Simulation summary

When a Zn atom (bonded to 4 O; 3.39 Å from the defect) at an O vacancy holding one H (charge -1; as H on metal; the missing O was bonded to 4 In; nearest metals In at 1.7 Å, In at 2.2 Å, In at 2.3 Å, In at 2.6 Å and In at 3.7 Å) in amorphous In-Ga-Zn oxide (In:Ga:Zn = 5:1:6) is calculated with HSE06 on r²SCAN geometries (remark: such values missed their lab check; a learned potential made the glass; it may ionize in a larger cell; metals trap two of the electrons, and in HSE06 such forms are almost never as stable as charge +1), the zinc-67 quadrupolar coupling C_Q is 14.0 MHz. We ran HSE06 on r²SCAN geometries on a Zn atom (bonded to 4 O; 3.13 Å from the defect) at an O vacancy holding one H (charge +1; as H on metal; the missing O was bonded to 1 In, 1 Ga and 2 Zn; nearest metals Zn at 1.7 Å, Zn at 1.9 Å, Ga at 2.2 Å, In at 2.5 Å and Zn at 3.1 Å) in a-InGaZnO<sub>4</sub> (low density, 4.75 g/cc) (remark: such values missed their lab check; a learned potential made the glass) and found that its zinc-67 quadrupolar coupling C_Q is 32.4 MHz. We ran r2SCAN meta-GGA on a Zn atom (bonded to 4 O at 1.97 to 2.09 Å) in amorphous InZnO_x (In/Zn = 1/3) (quenched structure 4, no defects) (remark: such values missed their lab check; a learned potential made the glass) and found that its zinc-67 quadrupolar coupling C_Q is 21.0 MHz and its asymmetry parameter η of the electric field gradient tensor is 0.66. When a Zn atom (bonded to 4 O at 1.91 to 2.06 Å) (the higher in coupling of 2 such) in amorphous GaZnO_x (Ga/Zn = 1/5) (quenched structure 2, no defects) is calculated with r2SCAN meta-GGA (remark: such values missed their lab check; a learned potential made the glass), the zinc-67 quadrupolar coupling C_Q is 23.5 MHz and the asymmetry parameter η of the electric field gradient tensor is 0.29. When a Zn atom (bonded to 4 O; 3.78 Å from the defect) at an O vacancy holding one H (charge -1; as H on metal; the missing O was bonded to 2 In and 2 Zn; nearest metals Zn at 1.5 Å, In at 2.1 Å, In at 2.2 Å, Zn at 2.4 Å and In at 3.4 Å) in In-Ga-Zn oxide (amorphous, 2:1:1 metal atomic ratio) is calculated with LAK on r²SCAN geometries (remark: such values missed their lab check; a learned potential made the glass; it may ionize in a larger cell; metals trap two of the electrons, and in HSE06 such forms are almost never as stable as charge +1), the zinc-67 quadrupolar coupling C_Q is -13.8 MHz. When a Zn atom (bonded to 4 O; 2.44 Å from the defect) at interstitial H (charge +1; as a hydroxyl; nearest metals Zn at 2.4 Å, Zn at 2.6 Å, Zn at 2.6 Å, Zn at 2.6 Å and Zn at 2.7 Å) in amorphous InZnO_x (In/Zn = 1/2) is calculated with HSE06 on r²SCAN geometries (remark: such values missed their lab check; a learned potential made the glass; the structure isn't a minimum in HSE06), the zinc-67 quadrupolar coupling C_Q is 26.1 MHz. When a Zn atom (bonded to 4 O and 1 H; to 4 O without the defect; 1.91 Å from the defect) at an O vacancy holding one H (charge -1; as H on metal; the missing O was bonded to 2 Ga and 1 Zn; nearest metals Ga at 1.9 Å, Zn at 1.9 Å, Ga at 2.4 Å, Zn at 3.2 Å and Ga at 3.3 Å) in amorphous GaZnO_x (Ga/Zn = 1/1) is calculated with HSE06 on r²SCAN geometries (remark: such values missed their lab check; a learned potential made the glass; metals trap two of the electrons, and in HSE06 such forms are almost never as stable as charge +1), the zinc-67 quadrupolar coupling C_Q is -24.1 MHz. We ran LAK on r²SCAN geometries on a Zn atom (bonded to 4 O; 3.90 Å from the defect) at an O vacancy holding two H (charge 0; as two H on metals; the missing O was bonded to 2 Ga and 1 Zn; nearest metals Zn at 1.9 Å, Ga at 1.9 Å, Ga at 2.1 Å, Ga at 3.0 Å and Ga at 3.1 Å) in amorphous In-Ga-Zn oxide (In:Ga:Zn = 1:1:4) (remark: such values missed their lab check; a learned potential made the glass; includes a lasting rearrangement of the glass; the sign means little, as η is near 1) and found that its zinc-67 quadrupolar coupling C_Q is -10.0 MHz. We ran r2SCAN meta-GGA on a Zn atom (bonded to 4 O at 1.94 to 2.05 Å) in In-Ga-Zn oxide (amorphous, 1:1:2 metal atomic ratio) (quenched structure 4, no defects) (remark: such values missed their lab check; a learned potential made the glass) and found that its zinc-67 quadrupolar coupling C_Q is 18.5 MHz and its asymmetry parameter η of the electric field gradient tensor is 0.71. We ran LAK on r²SCAN geometries on a Zn atom (bonded to 4 O at 1.91 to 2.14 Å) in amorphous InZnO_x (In/Zn = 1/5) (quenched structure 1, no defects) (remark: such values missed their lab check; a learned potential made the glass) and found that its zinc-67 quadrupolar coupling C_Q is 24.4 MHz. When a Zn atom (bonded to 4 O at 1.91 to 2.00 Å) in amorphous GaZnO_x (Ga/Zn = 1/2) (quenched structure 2, no defects) is calculated with r2SCAN meta-GGA (remark: such values missed their lab check; a learned potential made the glass), the zinc-67 quadrupolar coupling C_Q is -16.6 MHz and the asymmetry parameter η of the electric field gradient tensor is 0.62. We ran r2SCAN meta-GGA on a Zn atom (bonded to 4 O; to 5 O without the defect; 2.26 Å from the defect) at an O vacancy holding one H (charge +1; as H on metal; the missing O was bonded to 1 Ga and 3 Zn; nearest metals Ga at 1.7 Å, Zn at 2.1 Å, Zn at 2.1 Å, Zn at 2.3 Å and Ga at 3.0 Å) in In-Ga-Zn oxide (amorphous, 1:3:2 metal atomic ratio) (remark: such values missed their lab check; a learned potential made the glass) and found that its zinc-67 quadrupolar coupling C_Q is -35.8 MHz and its asymmetry parameter η of the electric field gradient tensor is 0.82.